Relaxed structures from a DFT study of an In vacancy near the interface of pseudomorphic In0.5Ga0.5As on InP(001)

They can include metastable forms and reference structures, such as a clean host or a free molecule. Learned potentials proposed many of the starting structures, and made any amorphous part.

A periodic cell (As112Ga48In143P80, charge -1), relaxed in HSE06:
383
Lattice="11.8138 11.8138 0 -11.8138 11.8138 0 0 0 35.5036" pbc="T T T"
As -1.536 1.569 0.744
As 1.534 4.339 0.744
As -7.442 7.476 0.743
As -1.536 7.476 0.743
As 4.371 7.476 0.744
As -4.372 10.246 0.743
As 1.534 10.246 0.744
As 7.441 10.246 0.744
As -7.442 13.383 0.744
As -1.535 13.382 0.744
As 4.371 13.383 0.744
As -4.372 16.153 0.744
As 1.535 16.153 0.744
As 7.441 16.153 0.744
As -1.536 19.29 0.744
As 1.535 22.06 0.744
In 0 0.001 2.178
Ga -2.954 2.954 2.228
Ga 2.953 2.954 2.228
In -5.908 5.907 2.178
In -0.001 5.908 2.178
In 5.906 5.907 2.178
Ga -8.861 8.861 2.228
Ga -2.954 8.861 2.228
Ga 2.953 8.861 2.228
Ga 8.86 8.861 2.228
In -5.907 11.814 2.178
In 0 11.814 2.178
In 5.906 11.814 2.178
Ga -2.954 14.767 2.228
Ga 2.953 14.768 2.228
In 0 17.721 2.178
As -1.598 4.455 3.673
As 4.309 4.454 3.674
As -4.311 7.361 3.673
As 1.596 7.361 3.674
As -7.504 10.361 3.674
As -1.597 10.361 3.673
As 4.309 10.361 3.673
As 10.216 10.361 3.674
As -10.217 13.268 3.674
As -4.31 13.267 3.673
As 1.597 13.268 3.673
As 7.503 13.268 3.673
As -1.597 16.268 3.673
As 4.309 16.268 3.673
As -4.31 19.174 3.674
As 1.597 19.174 3.673
In -0.001 2.954 5.121
In -5.907 8.86 5.122
In -0.001 8.861 5.122
In 5.906 8.861 5.121
In -5.907 14.767 5.121
In 0 14.768 5.121
In 5.906 14.768 5.121
In 0 20.674 5.121
Ga -2.955 5.908 5.163
Ga 2.953 5.908 5.163
Ga -8.861 11.814 5.163
Ga -2.953 11.814 5.163
Ga 2.953 11.815 5.163
Ga 8.86 11.815 5.163
Ga -2.954 17.721 5.163
Ga 2.953 17.721 5.163
As -4.325 4.424 6.613
As 1.583 4.424 6.613
As -1.586 7.392 6.613
As 4.322 7.392 6.613
As -10.23 10.329 6.613
As -4.322 10.329 6.613
As 1.584 10.331 6.613
As 7.49 10.33 6.613
As -7.491 13.298 6.613
As -1.583 13.298 6.613
As 4.322 13.299 6.613
As 10.228 13.299 6.613
As -4.323 16.236 6.613
As 1.584 16.236 6.613
As -1.584 19.205 6.613
As 4.322 19.204 6.613
In -0.001 0.001 8.083
Ga -2.955 2.955 8.084
Ga 2.953 2.954 8.083
In -5.908 5.907 8.086
In -0.002 5.909 8.084
In 5.907 5.907 8.083
Ga -8.861 8.86 8.084
Ga -2.954 8.861 8.086
Ga 2.953 8.862 8.084
Ga 8.86 8.861 8.084
In -5.906 11.813 8.084
In 0 11.815 8.086
In 5.906 11.815 8.084
Ga -2.953 14.767 8.084
Ga 2.953 14.768 8.086
In 0 17.721 8.084
As -1.594 4.433 9.552
As 4.315 4.43 9.551
As -4.319 7.386 9.555
As 1.591 7.386 9.552
As -7.499 10.335 9.552
As -1.589 10.336 9.555
As 4.315 10.338 9.553
As 10.221 10.338 9.552
As -10.223 13.292 9.551
As -4.314 13.289 9.552
As 1.592 13.292 9.556
As 7.497 13.292 9.553
As -1.591 16.243 9.553
As 4.314 16.243 9.556
As -4.316 19.198 9.552
As 1.591 19.197 9.553
In -0.001 2.957 11.022
Ga -2.955 5.911 11.025
Ga 2.952 5.908 11.022
In -5.912 8.86 11.031
In 0.004 8.862 11.031
In 5.907 8.861 11.025
Ga -8.86 11.814 11.022
Ga -2.953 11.811 11.025
Ga 2.955 11.815 11.028
Ga 8.86 11.816 11.024
In -5.907 14.765 11.022
In -0.001 14.768 11.028
In 5.907 14.767 11.029
Ga -2.954 17.72 11.024
Ga 2.951 17.721 11.028
In -0.001 20.675 11.025
As -4.327 4.444 12.494
As 1.584 4.44 12.49
As -1.583 7.376 12.494
As 4.323 7.374 12.489
As -10.231 10.347 12.489
As -4.325 10.346 12.494
As 1.592 10.346 12.501
As 7.491 10.346 12.491
As -7.492 13.282 12.49
As -1.581 13.278 12.495
As 4.325 13.281 12.499
As 10.229 13.287 12.489
As -4.323 16.248 12.489
As 1.581 16.254 12.499
As -1.585 19.189 12.491
As 4.314 19.189 12.501
Ga -2.949 2.962 13.942
Ga 2.953 2.954 13.943
Ga -2.954 8.861 13.944
Ga 8.86 8.861 13.945
Ga -2.959 14.759 13.942
Ga 2.953 14.768 13.949
In 0.004 0.009 13.982
In 0.005 5.909 13.989
Ga 2.964 8.857 13.953
In -5.913 11.813 13.989
In 0.004 11.813 13.995
In 5.912 11.811 13.994
In -5.912 17.713 13.982
In -0.006 17.725 13.994
In 5.901 17.722 13.995
Ga 2.942 20.678 13.953
As -1.592 4.409 15.431
As 4.308 4.403 15.43
As -4.311 7.411 15.432
As 1.604 7.406 15.434
As -7.512 10.316 15.434
As -1.597 10.311 15.432
As 4.333 10.302 15.449
As 10.215 10.329 15.418
As -10.216 13.318 15.43
As -4.316 13.313 15.431
As 1.607 13.312 15.442
As 7.502 13.326 15.428
As -1.596 16.21 15.428
As 4.299 16.224 15.442
As -4.309 19.207 15.418
As 1.573 19.233 15.449
In 0.002 2.953 16.935
Ga -2.952 5.908 16.875
Ga 2.966 5.911 16.887
In -5.913 8.862 16.928
In 0.005 8.86 16.928
Ga -8.874 11.811 16.887
Ga -2.956 11.813 16.875
Ga 2.969 11.805 16.886
Ga 8.886 11.841 16.877
In -5.909 14.769 16.935
In -0.002 14.763 16.933
In 5.908 14.772 16.933
Ga -2.98 17.695 16.877
Ga 2.936 17.73 16.886
In 5.927 8.816 16.954
In -0.021 20.719 16.954
As 7.458 10.446 18.33
As -1.553 19.09 18.331
As -4.369 4.526 18.359
As 1.54 4.524 18.355
As -1.531 7.29 18.357
As 4.397 7.255 18.383
As -4.377 10.431 18.357
As 1.543 10.424 18.36
As -10.305 10.467 18.383
As -7.448 13.197 18.355
As -1.539 13.195 18.359
As 4.405 13.175 18.37
As 10.311 13.191 18.371
As -4.405 16.345 18.371
As 1.501 16.36 18.37
As 4.363 19.111 18.36
In 2.953 2.954 19.921
In -2.954 8.861 19.911
In 2.981 8.856 19.907
In -2.958 14.783 19.905
In 2.953 14.768 19.915
In 8.864 14.752 19.905
In 2.925 20.679 19.907
In 0.007 5.905 19.966
In -5.915 11.817 19.966
In 0.004 11.813 19.96
In 5.951 11.785 20.024
In 5.902 17.722 19.96
In -0.045 17.75 20.023
In 11.739 11.752 20.073
In -5.833 17.784 20.073
P 10.162 10.167 21.206
P -4.256 19.369 21.206
P 1.466 1.499 21.403
P -1.468 4.404 21.406
P -4.438 7.407 21.408
P 1.484 7.405 21.406
P -7.392 10.317 21.406
P -1.47 10.315 21.408
P 4.458 10.285 21.43
P -4.439 13.318 21.406
P 1.474 13.308 21.412
P 7.41 13.308 21.435
P -7.374 16.223 21.403
P -1.504 16.227 21.435
P 4.431 16.227 21.412
P 1.447 19.25 21.43
In 6.025 8.762 22.81
In 8.952 11.72 22.788
In -3.046 17.815 22.789
In -0.119 20.773 22.81
In 0.004 2.944 22.906
In -2.951 5.902 22.858
In 2.971 5.904 22.868
In -5.916 8.865 22.895
In 0.009 8.857 22.895
In -8.879 11.818 22.868
In -2.957 11.819 22.859
In 2.971 11.8 22.856
In -5.912 14.778 22.906
In -0.008 14.775 22.894
In 5.914 14.761 22.894
In 2.935 17.735 22.856
P 4.455 7.386 24.328
P 7.399 10.335 24.315
P 10.324 13.269 24.337
P -4.418 16.267 24.337
P -1.493 19.2 24.315
P 1.451 22.149 24.328
P -4.426 4.439 24.353
P 1.483 4.44 24.354
P -1.48 7.376 24.351
P -4.428 10.345 24.351
P 1.487 10.343 24.351
P -7.391 13.281 24.354
P -1.482 13.283 24.353
P 4.429 13.281 24.351
P 1.477 16.254 24.351
P 4.419 19.193 24.351
In 0 0.003 25.81
In 2.953 2.954 25.823
In -5.91 5.909 25.818
In 0.003 5.906 25.824
In 5.906 5.905 25.81
In -2.954 8.861 25.818
In 2.978 8.853 25.802
In 8.86 8.861 25.793
In -5.911 11.816 25.824
In 0.003 11.813 25.818
In 5.929 11.792 25.791
In -2.959 14.783 25.807
In 2.953 14.768 25.813
In 8.865 14.752 25.807
In -0.023 17.744 25.791
In 2.928 20.682 25.802
P 1.473 1.476 27.297
P -1.479 4.427 27.291
P 4.433 4.432 27.297
P -4.433 7.385 27.295
P 1.485 7.388 27.288
P 7.384 7.385 27.288
P -7.392 10.333 27.288
P -1.475 10.337 27.295
P 4.439 10.339 27.287
P 10.336 10.336 27.288
P -4.429 13.295 27.291
P 1.476 13.292 27.294
P 7.38 13.284 27.287
P 4.43 16.244 27.294
P -1.474 16.251 27.287
P 1.467 19.197 27.287
In -0.001 2.953 28.763
In -2.954 5.905 28.762
In 2.954 5.908 28.764
In -5.914 8.862 28.76
In 0.006 8.859 28.76
In 5.911 8.858 28.756
In -8.862 11.814 28.764
In -2.954 11.817 28.762
In 2.959 11.811 28.757
In 8.862 11.811 28.757
In -5.906 14.768 28.763
In -0.003 14.773 28.756
In 5.909 14.762 28.756
In -2.956 17.724 28.757
In 2.947 17.724 28.757
In -0.005 20.677 28.756
P -1.484 1.483 30.24
P 1.481 4.425 30.241
P -7.392 7.39 30.239
P -1.481 7.391 30.238
P 4.426 7.393 30.24
P -4.427 10.331 30.238
P 1.484 10.332 30.239
P 7.389 10.33 30.239
P -7.388 13.297 30.241
P -1.481 13.3 30.239
P 4.425 13.297 30.239
P -4.424 16.238 30.24
P 1.481 16.238 30.239
P 7.387 16.235 30.239
P -1.483 19.205 30.239
P 1.48 22.143 30.24
In -0.001 0 31.691
In -2.954 2.953 31.728
In 2.953 2.954 31.728
In -0.001 5.908 31.693
In 5.907 5.908 31.691
In -8.862 8.861 31.728
In -2.954 8.861 31.725
In 2.954 8.861 31.728
In 8.86 8.861 31.727
In -5.907 11.814 31.692
In 0.001 11.815 31.689
In 5.908 11.813 31.691
In -2.954 14.769 31.728
In 2.953 14.768 31.726
In -0.002 17.722 31.691
In 5.905 17.72 31.689
P -1.472 4.452 33.19
P 4.436 4.452 33.19
P -4.437 7.362 33.188
P 1.47 7.364 33.19
P -7.378 10.358 33.19
P -1.471 10.359 33.188
P 4.436 10.359 33.19
P 10.342 10.359 33.19
P -10.344 13.27 33.19
P -4.436 13.27 33.19
P 1.471 13.27 33.189
P 7.377 13.27 33.19
P -1.471 16.266 33.19
P 4.435 16.265 33.189
P -4.436 19.177 33.19
P 1.47 19.176 33.19
In -0.001 2.954 34.64
In -5.907 8.86 34.639
In -0.001 8.861 34.639
In 5.907 8.861 34.64
In -5.907 14.768 34.64
In 0 14.768 34.64
In 5.906 14.768 34.64
In -0.001 20.675 34.64
In -2.955 5.908 34.686
In 2.953 5.907 34.686
In -8.861 11.814 34.686
In -2.953 11.814 34.686
In 2.953 11.814 34.686
In 8.86 11.814 34.687
In -2.954 17.721 34.686
In 2.953 17.721 34.686

A periodic cell (As112Ga48In143P80, charge -2, net moment 1 μB), relaxed in HSE06:
383
Lattice="11.8138 11.8138 0 -11.8138 11.8138 0 0 0 35.5036" pbc="T T T"
As -1.536 1.569 0.743
As 1.534 4.339 0.743
As -7.443 7.475 0.744
As -1.536 7.476 0.743
As 4.371 7.476 0.744
As -4.372 10.246 0.743
As 1.535 10.246 0.744
As 7.441 10.246 0.743
As -7.442 13.382 0.743
As -1.535 13.382 0.744
As 4.371 13.382 0.744
As -4.372 16.152 0.743
As 1.535 16.153 0.744
As 7.441 16.153 0.744
As -1.535 19.289 0.744
As 1.535 22.06 0.744
In -0.001 0.001 2.179
Ga -2.954 2.954 2.229
Ga 2.953 2.954 2.228
In -5.908 5.907 2.179
In -0.001 5.907 2.179
In 5.907 5.907 2.179
Ga -8.861 8.861 2.229
Ga -2.954 8.861 2.228
Ga 2.953 8.861 2.229
Ga 8.86 8.861 2.228
In -5.907 11.814 2.179
In 0 11.814 2.179
In 5.906 11.814 2.179
Ga -2.954 14.767 2.229
Ga 2.953 14.768 2.228
In 0 17.721 2.179
As -1.598 4.454 3.674
As 4.309 4.453 3.674
As -4.311 7.361 3.673
As 1.596 7.361 3.675
As -7.504 10.36 3.675
As -1.597 10.36 3.673
As 4.309 10.36 3.674
As 10.216 10.361 3.674
As -10.217 13.268 3.674
As -4.31 13.267 3.674
As 1.597 13.268 3.674
As 7.503 13.268 3.674
As -1.597 16.267 3.674
As 4.309 16.267 3.674
As -4.31 19.174 3.674
As 1.597 19.175 3.674
In -0.001 2.954 5.125
In -5.906 8.86 5.125
In -0.001 8.861 5.125
In 5.907 8.861 5.125
In -5.907 14.767 5.125
In 0 14.767 5.125
In 5.906 14.768 5.125
In -0.001 20.675 5.125
Ga -2.955 5.908 5.165
Ga 2.952 5.907 5.166
Ga -8.86 11.814 5.166
Ga -2.953 11.813 5.165
Ga 2.953 11.815 5.165
Ga 8.859 11.815 5.166
Ga -2.953 17.72 5.166
Ga 2.953 17.721 5.165
As -4.325 4.425 6.614
As 1.583 4.424 6.615
As -1.587 7.393 6.615
As 4.322 7.391 6.615
As -10.23 10.33 6.615
As -4.321 10.329 6.615
As 1.583 10.331 6.614
As 7.49 10.331 6.614
As -7.49 13.297 6.615
As -1.583 13.296 6.614
As 4.322 13.298 6.614
As 10.229 13.299 6.614
As -4.323 16.236 6.614
As 1.584 16.237 6.614
As -1.584 19.204 6.614
As 4.323 19.204 6.614
In -0.001 0.001 8.09
Ga -2.956 2.956 8.088
Ga 2.953 2.954 8.088
In -5.908 5.907 8.092
In -0.003 5.909 8.09
In 5.907 5.907 8.09
Ga -8.86 8.859 8.088
Ga -2.954 8.861 8.094
Ga 2.953 8.862 8.088
Ga 8.86 8.861 8.089
In -5.905 11.812 8.09
In 0 11.814 8.092
In 5.906 11.815 8.09
Ga -2.952 14.766 8.088
Ga 2.953 14.768 8.09
In 0 17.72 8.09
As -1.595 4.432 9.555
As 4.315 4.429 9.555
As -4.319 7.386 9.562
As 1.589 7.388 9.554
As -7.497 10.334 9.554
As -1.589 10.336 9.562
As 4.314 10.337 9.555
As 10.221 10.337 9.554
As -10.223 13.292 9.555
As -4.313 13.289 9.555
As 1.591 13.292 9.558
As 7.496 13.295 9.554
As -1.59 16.241 9.554
As 4.315 16.243 9.558
As -4.315 19.198 9.554
As 1.592 19.198 9.555
In -0.002 2.956 11.031
Ga -2.957 5.906 11.035
Ga 2.952 5.91 11.028
In -5.913 8.858 11.042
In 0.006 8.863 11.042
In 5.908 8.862 11.033
Ga -8.859 11.812 11.028
Ga -2.951 11.815 11.035
Ga 2.955 11.815 11.033
Ga 8.857 11.815 11.029
In -5.905 14.765 11.031
In 0 14.769 11.037
In 5.906 14.767 11.036
Ga -2.951 17.72 11.029
Ga 2.951 17.72 11.033
In -0.002 20.673 11.032
As -4.326 4.438 12.505
As 1.584 4.44 12.493
As -1.582 7.374 12.499
As 4.322 7.374 12.491
As -10.229 10.347 12.491
As -4.326 10.348 12.499
As 1.594 10.348 12.508
As 7.49 10.348 12.491
As -7.492 13.281 12.493
As -1.582 13.284 12.505
As 4.324 13.28 12.502
As 10.228 13.284 12.491
As -4.322 16.251 12.491
As 1.582 16.256 12.502
As -1.584 19.187 12.491
As 4.312 19.188 12.508
In -0.001 0 13.989
Ga 2.953 2.954 13.952
In 0.005 5.905 14
In 5.907 5.908 13.99
Ga -2.954 8.861 13.951
Ga 2.972 8.862 13.964
Ga 8.86 8.861 13.952
In -5.912 11.816 14
In 0.009 11.82 14.004
In 5.91 11.809 14.004
Ga -2.952 14.778 13.959
Ga 2.953 14.768 13.954
Ga 8.858 14.758 13.959
In -0.004 17.726 14.004
In 5.898 17.715 14.004
Ga 2.934 20.673 13.965
As -1.593 4.401 15.436
As 4.311 4.405 15.429
As -4.313 7.408 15.435
As 1.607 7.406 15.437
As -7.515 10.316 15.437
As -1.595 10.313 15.435
As 10.223 10.319 15.413
As -10.219 13.316 15.429
As -4.315 13.321 15.436
As 7.512 13.298 15.446
As -1.606 16.238 15.447
As -4.316 19.216 15.413
As 4.341 10.297 15.459
As 1.607 13.319 15.452
As 4.3 16.217 15.452
As 1.565 19.238 15.459
In -0.005 2.938 16.945
Ga -2.955 5.901 16.878
Ga 2.978 5.918 16.893
In -5.918 8.859 16.931
In 0.01 8.862 16.931
Ga -8.887 11.803 16.894
Ga -2.953 11.82 16.878
Ga 2.983 11.81 16.886
Ga 8.837 11.752 16.915
In 5.909 14.749 16.934
In -5.902 14.783 16.946
In -0.003 14.787 16.934
Ga 2.923 17.725 16.886
Ga -2.927 17.785 16.917
In 5.99 8.883 16.986
In -0.086 20.648 16.988
As -7.45 13.2 18.35
As -4.368 4.514 18.358
As 1.543 4.521 18.35
As -1.53 7.289 18.355
As 4.42 7.275 18.362
As -10.329 10.446 18.361
As -4.378 10.433 18.355
As 1.551 10.425 18.36
As 4.429 13.147 18.387
As -1.54 13.208 18.358
As 10.296 13.165 18.356
As -4.39 16.371 18.356
As 1.477 16.389 18.387
As 4.355 19.111 18.36
As 7.687 10.217 18.455
As -1.789 19.326 18.46
In 2.953 2.954 19.922
In 2.997 8.849 19.901
In -2.954 8.861 19.907
In 6.048 11.683 19.94
In 0.005 11.817 19.949
In 8.871 14.731 19.9
In -2.966 14.805 19.899
In 2.952 14.768 19.894
In 5.9 17.719 19.949
In -0.146 17.856 19.936
In 2.908 20.687 19.901
In 0.011 5.9 19.962
In -5.918 11.821 19.962
In 11.732 11.74 20.061
In -5.826 17.795 20.061
P 7.544 7.556 21.241
P -1.639 21.98 21.24
P 1.463 1.493 21.396
P -1.468 4.399 21.4
P -4.439 7.404 21.403
P 1.486 7.404 21.4
P -7.394 10.317 21.4
P -1.469 10.317 21.403
P 4.479 10.287 21.408
P -4.44 13.323 21.4
P 1.476 13.313 21.402
P 7.407 13.28 21.41
P -7.371 16.228 21.397
P 4.43 16.223 21.402
P -1.501 16.257 21.409
P 1.425 19.248 21.407
In -2.951 5.898 22.849
In 6.005 8.759 22.823
In 8.955 11.727 22.793
In -2.957 11.824 22.849
In 2.986 11.799 22.827
In 2.919 17.737 22.826
In -3.049 17.809 22.792
In -0.1 20.776 22.822
In 0.004 2.94 22.899
In 2.971 5.902 22.862
In -5.92 8.864 22.886
In 0.012 8.857 22.886
In -8.879 11.819 22.862
In 5.917 14.741 22.864
In -5.912 14.782 22.899
In -0.012 14.795 22.864
P -4.43 4.429 24.337
P -1.48 7.376 24.343
P 4.44 7.382 24.341
P -4.428 10.346 24.343
P 1.494 10.347 24.337
P 7.395 10.337 24.318
P -1.478 13.293 24.337
P 4.43 13.279 24.341
P 10.326 13.275 24.344
P -4.42 16.261 24.344
P 1.475 16.257 24.341
P -1.49 19.199 24.318
P 4.411 19.188 24.336
P 1.465 22.153 24.341
P 1.482 4.439 24.351
P -7.39 13.283 24.351
In 0.001 0.004 25.809
In 2.953 2.954 25.818
In 0.002 5.906 25.816
In 5.905 5.904 25.809
In -2.954 8.861 25.808
In 2.968 8.857 25.801
In 8.86 8.861 25.785
In -5.91 11.816 25.816
In 0.006 11.818 25.798
In 5.928 11.792 25.786
In -2.957 14.779 25.803
In 2.953 14.768 25.796
In 8.862 14.757 25.803
In -0.022 17.743 25.786
In 5.9 17.717 25.798
In 2.937 20.679 25.801
P 1.475 1.478 27.298
P -1.48 4.43 27.291
P 4.431 4.43 27.299
P -4.436 7.381 27.284
P 1.478 7.388 27.29
P 7.384 7.385 27.287
P -7.387 10.333 27.29
P -1.472 10.341 27.284
P 4.436 10.34 27.287
P 10.336 10.336 27.287
P -4.428 13.292 27.291
P 1.477 13.293 27.286
P 7.379 13.286 27.286
P -1.473 16.249 27.286
P 4.429 16.243 27.286
P 1.469 19.195 27.286
In -0.002 2.955 28.759
In -2.956 5.907 28.756
In 2.953 5.909 28.76
In -5.91 8.859 28.755
In 0.001 8.862 28.755
In 5.91 8.859 28.751
In -8.861 11.813 28.76
In -2.952 11.815 28.756
In 2.957 11.813 28.751
In 8.861 11.812 28.752
In -5.906 14.767 28.759
In -0.001 14.772 28.75
In 5.907 14.764 28.75
In -2.956 17.724 28.751
In 2.949 17.722 28.751
In -0.004 20.677 28.751
P -1.485 1.484 30.239
P 1.48 4.426 30.241
P -7.391 7.389 30.236
P -1.484 7.393 30.236
P 4.426 7.393 30.239
P -4.425 10.329 30.236
P 1.483 10.333 30.236
P 7.388 10.331 30.237
P -7.388 13.296 30.241
P -1.48 13.299 30.236
P 4.424 13.298 30.237
P -4.423 16.238 30.239
P 1.482 16.237 30.237
P 7.386 16.236 30.236
P -1.482 19.205 30.237
P 1.48 22.142 30.239
In -0.001 0 31.688
In -2.955 2.954 31.724
In 2.953 2.954 31.725
In -5.909 5.907 31.688
In -0.002 5.909 31.689
In 5.907 5.907 31.688
In -8.861 8.86 31.724
In -2.954 8.861 31.726
In 2.953 8.862 31.724
In 8.86 8.861 31.722
In -5.906 11.812 31.689
In 0.001 11.815 31.688
In 5.907 11.814 31.687
In -2.953 14.768 31.724
In 2.953 14.768 31.724
In -0.001 17.722 31.687
P -1.473 4.453 33.189
P 4.436 4.452 33.189
P -4.437 7.362 33.188
P 1.47 7.364 33.189
P -7.378 10.357 33.189
P -1.471 10.359 33.188
P 4.436 10.36 33.189
P 10.342 10.358 33.189
P -10.344 13.27 33.189
P -4.435 13.269 33.189
P 1.471 13.27 33.189
P 7.376 13.27 33.189
P -1.47 16.265 33.189
P 4.435 16.265 33.189
P -4.436 19.177 33.189
P 1.47 19.176 33.189
In -0.001 2.954 34.639
In -5.908 8.86 34.639
In -0.001 8.861 34.639
In 5.906 8.861 34.639
In -5.907 14.767 34.639
In 0 14.768 34.639
In 5.906 14.768 34.639
In -0.001 20.675 34.639
In -2.955 5.908 34.686
In 2.953 5.908 34.685
In -8.861 11.814 34.685
In -2.953 11.814 34.686
In 2.953 11.814 34.685
In 8.86 11.814 34.685
In -2.954 17.721 34.685
In 2.952 17.721 34.685
